First-principles data

monoclinic MgCdTeS [Pm] | HSE06 (remark: without LO-TO splitting) | highest Γ-point phonon frequency: 331 1/cm